α-quartz SiO₂, Al substituting for Si paired with C substituting for Si, charge -1, C1 symmetry, local vibrational mode: the highest of 5, mainly a stretch of O-C by r2SCAN (remark: its lab check passed, but had no case like this; may lie within the host's longitudinal optical band) => vibrational frequency in the harmonic approximation 1268 1/cm, harmonic LVM frequency (defect carbon as ¹³C instead of ¹²C) 1250 1/cm, harmonic frequency ω with an O atom 1.32 Å away from the defect's C labeled as ¹⁸O instead of ¹⁶O 1249 1/cm
O-covered Mo(110) (0.50 ML, threefold sites, 2×1), surface Mo atom (bonded to O and 10 Mo, and to N of the adsorbate; 1.1 Å below the adsorbate-free surface's top heavy atom; one of 2 alike) beside intact adsorbed Zr(NMe2)4, areal coverage of 0.89 per square nanometer by r2SCAN on r2SCAN+rVV10 geometries (remark: partly dissociated, with a bond stretched by over 18%) => Q_Bader of Mo (ground state) 0.58 e, q_Bader(Mo) with the core hole (hole charge included) 0.14 e
elementary step Co(cyclo-CCHCHCHCH)(CO)₂* → Co(CO)₂* + cyclo-CCHCHCHCH* on CoAl(110) (Al/Co-terminated) by harmonic transition-state theory on r2SCAN+rVV10//rev-vdW-DF2 (remark: the same calculation in rev-vdW-DF2 missed its lab check on barriers; the energy of spin polarization is rev-vdW-DF2's; no saddle, and the path may rise further; the slab's lower magnetic state isn't used) => base-10 logarithm of the forward reaction rate constant in s⁻¹ at 200 °C -3.5, base-10 logarithm of the forward reaction rate constant in s⁻¹ at 300 °C -0.5, base-10 logarithm of the forward reaction rate constant in s⁻¹ at 400 °C 1.6, log₁₀(k_−1/s⁻¹), reverse step, per site with θ = 1 for each reacting adsorbate, T = 300 °C 6.9
amorphous Ga-Zn-O with Ga:Zn = 1:2, 10 O atoms (those within 4 Å of the defect) at interstitial H (charge -1; as H on metal; nearest metals Zn at 1.7 Å, Zn at 1.7 Å, Zn at 2.6 Å, Ga at 2.6 Å and Zn at 3.4 Å) by r2SCAN (remark: not checked against measurements; a learned potential made the glass; usually not the lowest form at this charge; without the cell's charged background, about 0.2 eV higher per unit of positive charge) => initial-state contribution to the mean oxygen 1s binding-energy shift from the same atoms in the absence of the defect -0.17 eV
monoclinic ordered Ga₀.₁₂₅Al₀.₈₇₅N in Cm, Er substituting for Ga, ordered alloy by r2SCAN with HSE06 band edges + a polaron self-interaction correction (remark: such peaks were too low in GaN) => PL band maximum ħω_max for radiative capture of a CBM electron in charge state +1 4.20 eV
beta-Si3N4 in P63/m, interstitial C, net spin 0 μB at charge +2 and 1 μB at charge +1 by HSE06 (remark: such values missed their lab check) => reorganization energy in charge state +2, from the optimized geometry of charge state +1 1.01 eV, Huang–Rhys factor in charge state +2, starting from the geometry of charge state +1 21, effective phonon frequency ħΩ for charge state +2 in the +2/+1 configuration coordinate diagram 41 meV, reorganization energy in charge state +1, from the optimized geometry of charge state +2 1.55 eV, Huang–Rhys factor in charge state +1, starting from the geometry of charge state +2 29, effective phonon frequency ħΩ for charge state +1 in the +2/+1 configuration coordinate diagram 48 meV
In-Ga-Zn oxide (amorphous, 1:3:6 metal atomic ratio), Ga atom (neighbours O at 1.79, 1.89 and 1.90 Å; H at 1.62 Å; nearest metal Zn at 3.10 Å; 1.62 Å from the defect) at an O vacancy holding two H (charge 0; as two H on metals; the missing O was bonded to 1 Ga and 3 Zn; nearest metals Ga at 1.9 Å, Zn at 2.0 Å, Zn at 2.0 Å, Zn at 2.3 Å and Ga at 3.4 Å) by HSE06 on r2SCAN geometries (remark: such values missed their lab check; a learned potential made the glass; the sign means little, as η is near 1) => NQCC C_Q for Ga-71 -15.2 MHz, EFG asymmetry parameter η 0.90
elementary step CH₃NH* → CH₃N* + H* on β-Mo₂N(001) (Mo/N termination) by r2SCAN+rVV10//rev-vdW-DF2 (remark: the same calculation in rev-vdW-DF2 missed its lab check) => activation energy (E_a) relative to the adsorbed reactant state 1.28 eV
Hg2Cd in I4/mmm, r2SCAN structure by r2SCAN + SOC + Boltzmann transport with a constant relaxation time (remark: the same calculation in r2SCAN missed its lab check on Hall coefficients for a constant mean free path; the lattice has imaginary phonons at 295 K in one or more functionals; the mean Hall coefficient's sign depends on the scattering that is assumed) => ordinary low-field Hall coefficient R_H for B ∥ a at 295 K (negative for electrons) -0.240 ×10⁻¹⁰ m³/C, ordinary weak-field Hall coefficient at 295 K with the field along the c axis (negative for electron-like carriers) -0.017 ×10⁻¹⁰ m³/C, direction-averaged ordinary low-field Hall coefficient R_H at 295 K (negative for electrons) -0.165 ×10⁻¹⁰ m³/C
SiH3N(C(CH3)(NCH3))(CH3) adsorbed on Ni/Si-terminated NiSi(010) (axes b < a < c) by r2SCAN+rVV10//rev-vdW-DF2 (remark: the same calculation in rev-vdW-DF2 missed its lab check) => ΔE_ads (negative for stable adsorption) -2.50 eV, E_f (vs. CH₄(g), NH₃(g), SiH₄(g), H₂(g)) 2.37 eV
3C-SiC (F-43m) with Sn on 3.7% of the C sites (1.8×10²¹ cm⁻³), periodic array of neutral dopants, at the undoped r2SCAN lattice, no spin-orbit coupling by TASK on r2SCAN geometries (remark: not checked against measurements) => doping-induced conduction band edge shift (aligned at the host cores) -0.068 eV, band-unfolding weight of the CBM state 93 %, Sn character of the CBM 4.7 %
Ta(NtBu)(NEt2)3 adsorbed on bare C54-TiSi2(001), coverage 0.64 per nm², intact by r2SCAN+rVV10 (remark: not checked against measurements; partly dissociated, with a bond stretched by over 18%; the thin slab distorts; the surface is metastable, as it has a lower form; at best metastable, as a reacted form is lower in r2SCAN+rVV10; a bond of the surface opens) => binding energy to the surface (negative if bound) -2.60 eV
initially bare MgO(100) with 0.7 O per nm² removed and 2 Br put in place of each, reaction O(surface) + 2 HBr(g) → 2 Br(surface) + H2O(g), 1.41 nm^2 surface supercell by r2SCAN+rVV10 (remark: not checked against measurements) => integral reaction energy at this coverage, averaged from zero coverage -0.97 eV
SiH(NMe2)3 adsorbed on bare monoclinic HfO2(-111), adsorbed without dissociation, 0.76/nm² by RPBE-D3//r2SCAN+rVV10 (remark: not checked against measurements) => binding energy to the surface (negative if bound) -1.52 eV
freestanding 2H-phase WS₂ monolayer with one S atom replaced by W under 2% in-plane biaxial tension by HSE06 (remark: such values missed their lab check) => transition level ε(+/0) measured from the VBM 0.56 eV, transition level ε(+/0) measured down from the CBM 1.32 eV, vacuum-aligned ε(+1/0) -5.47 eV, transition level ε(0/−) measured from the VBM 1.69 eV, transition level ε(0/−) measured down from the CBM 0.18 eV, vacuum-aligned ε(0/-1) -4.33 eV
amorphous InGaZnO4 of low density (5.24 g/cm³), O atom (bonded to 2 In and 2 Ga; to 2 In and 1 Ga without the defect; 2.80 Å from the defect) at interstitial H (charge -1; as H on metal; nearest metals Zn at 1.8 Å, In at 1.9 Å, Zn at 2.7 Å, Ga at 2.7 Å and In at 2.8 Å) by LAK on r2SCAN geometries (remark: such values missed their lab check; a learned potential made the glass; usually not the lowest form at this charge; includes a lasting rearrangement of the glass) => C_Q (e²qQ/h) of ¹⁷O 4.66 MHz
the reaction CH3C(C)C(CH2)CH3* → CH3C(C)C(CH)CH3* + H* on Ru(0001) by harmonic transition-state theory on RPBE//rev-vdW-DF2 => base-10 logarithm of the forward reaction rate constant in s⁻¹ at 200 °C 11.9, base-10 logarithm of the forward reaction rate constant in s⁻¹ at 300 °C 12.1, base-10 logarithm of the forward reaction rate constant in s⁻¹ at 400 °C 12.3, log₁₀(k_−1/s⁻¹), reverse step, per site with θ = 1 for each reacting adsorbate, T = 300 °C 6.2
elementary step Al(CH₃)Cl₂* + * → Al(CH₃)Cl* + Cl* on RuAl(100) with Al termination by harmonic transition-state theory on rev-vdW-DF2 (remark: this method missed its lab check on barriers) => base-10 logarithm of the forward reaction rate constant in s⁻¹ at 200 °C 7.6, base-10 logarithm of the forward reaction rate constant in s⁻¹ at 300 °C 8.6, base-10 logarithm of the forward reaction rate constant in s⁻¹ at 400 °C 9.3, log₁₀(k_−1/s⁻¹), reverse step, per site with θ = 1 for each reacting adsorbate, T = 300 °C 11.7, log10 of the reaction probability per incident gas molecule at 300 °C 0.0
4H-SiC, Co substituting for Si, polytype 4H, Si h-site, defect charge -2, spin 2S = 3, no carrier-phonon scattering, N_def = 1×10²⁰ cm⁻³, orientational average by r2SCAN + T-matrix and Boltzmann transport (remark: this method missed its lab check on dopants that give free carriers; the defect's scattering is probably a little low; leaves out scattering by the defect's spin or reorientation) => κ_L (300 K, boundary MFP 20 nm) 24.7 W/mK, κ_L (300 K, boundary MFP 100 nm) 52.3 W/mK, κ_L (300 K, boundary MFP 1000 nm) 97.8 W/mK
monoclinic (P21/c) ZrO2, clamped to the polar phase's (001) plane at -2% biaxial strain, in its own lowest orientation by LDA (remark: not checked against measurements) => mean static dielectric constant at fixed strain 18.6, static κ normal to the film at fixed strain, long axis out-of-plane, 2-fold axis in-plane 15.6, direction-averaged optical permittivity 5.34, lowest eigenvalue of the clamped static dielectric tensor 15.5, intermediate principal static dielectric constant (strain-clamped) 19.4, largest eigenvalue of the static dielectric tensor at fixed strain 20.8
hydrogenated amorphous silicon carbon nitride (SiCN:H) with 39 at.% H (model composition Si₃₆N₂₂C₂₈H₅₄), reaction Si-N + HF → Si-F + H-N of one molecule with one Si-N bond, one representative bond, length 1.73 Å, reacting Si center with 1 H and 3 N neighbors, departing N with 3 Si at 100° and 131° relative to the bond by r2SCAN+rVV10 (remark: the glass is a bond-switching model) => ZPE correction to the energy of the unreacted molecule next to the bond (relative to the free gas and bare glass) 0.07 eV
CO₂ on AlN(0001) with the top Al atoms 75% NH₂- and 25% NH₃-covered, adsorbed without dissociation, 1.00/nm² by r2SCAN+rVV10 (remark: not checked against measurements; the slab has an unscreened polarization field; at best metastable, as a reacted form is lower in r2SCAN+rVV10) => binding energy to the surface (negative if bound) -0.25 eV
reaction Al(C2H5)2(acac)* → Al(C2H5)(acac)* + C2H5* on Al/Ir-terminated IrAl(110), acac: acetylacetonate by harmonic transition-state theory on r2SCAN+rVV10//rev-vdW-DF2 (remark: the same calculation in rev-vdW-DF2 missed its lab check on barriers; a bond is so stretched that an adsorbate may be little more than its pieces) => base-10 logarithm of the forward reaction rate constant in s⁻¹ at 200 °C 10.4, base-10 logarithm of the forward reaction rate constant in s⁻¹ at 300 °C 11.0, base-10 logarithm of the forward reaction rate constant in s⁻¹ at 400 °C 11.3
SiMe3(NMe2) adsorbed on Ge(100)-(2×1), with one Cl on each dimer atom, adsorbed without dissociation, 0.78/nm² by HSE06-D3//r2SCAN+rVV10 (remark: not checked against measurements) => binding energy to the surface (negative if bound) -0.49 eV
two-atom system of uncharged Ru and Lu in free space, lowest-energy electronic solution found, vs. two non-interacting atoms by scalar-relativistic MP2 (remark: not checked against measurements) => interaction energy at a separation of 2 Å -4.653 eV
cubic GaP, Ga vacancy, charge -1, spin 1, about C3v symmetry, nucleus: Ga with 4 P at 2.36 to 2.37 Å, 4.61 Å from the atom with the most spin, mean of 3 alike by PBEsol on HSE06 geometries (remark: the isotropic part lacks core polarization) => ⁶⁹Ga isotropic hyperfine coupling -4.59 MHz, Ga-69 dipolar hyperfine constant A_dip (A∥ = A_iso + 2A_dip) -0.12 MHz
the reaction Al(C2H5)3Cl* → Al(C2H5)3* + Cl* on Al/Rh-terminated RhAl(110) by r2SCAN+rVV10//rev-vdW-DF2 (remark: this method puts whole depositions too far uphill) => reaction energy at infinite separation of the adsorbed species -0.72 eV
Mo substitutional at the Se site of freestanding single-layer 2H-MoSe₂ by HSE06 => thermodynamically stable charge state with the Fermi level at mid-gap 0.00 e, most positive stable charge state 1 e, lowest thermodynamically stable charge state -1 e
gas-phase reaction MoCpEt(CO)3 + NH3 → MoEt(NH2)(CO)3 + CpH by ωB97M-V//PBE0-D3(BJ) (remark: not checked against measurements) => enthalpy of reaction at 298 K 194.1 kJ mol⁻¹, ΔG_rxn at 298 K and 1 bar 183 kJ mol⁻¹, ΔG_rxn at 500 K and 1 bar 174 kJ mol⁻¹, ΔG_rxn at 700 K and 1 bar 165 kJ mol⁻¹
otherwise Br-terminated Si(001)-(2×1), reaction Ge2H6(g) → GeH3* + GeH3* (dissociative adsorption) at the two atoms of one dimer (bare Si and bare Si), periodic surface cell, 2.36 nm² by r2SCAN+rVV10 => final-state Ge–Si bond length (shorter of the two bonds formed) 2.40 Å, longer of the two new Ge-Si bond distances in the product 2.40 Å
CoSi2 in Fm-3m, free-standing 0.61 nm thick (111) film, 6 atomic layers, both faces Si-terminated and cut 0.77 Å above the next Co layer, with 8.2 F atoms/nm² adsorbed in an ordered layer on the top face by r2SCAN => adsorbate height h_F measured from the film's topmost atom 1.61 Å, shortest F–Si adsorbate–substrate distance 1.61 Å
cubic C1 Ti1 in Fm-3m, vacancy-assisted Co migration, at a Ti lattice site with a paired Ti vacancy, rich limits bounded by the pure elements or by spontaneously forming vacancies, no competing compounds included by PBEsol on r2SCAN geometries (remark: the same calculation in r2SCAN missed its lab check; an upper bound; a lower path may be missing; diffusion in real samples may be far faster) => activation energy for diffusion including vacancy formation in the titanium-rich limit 9.50 eV, activation energy for diffusion including vacancy formation in the carbon-rich limit 8.83 eV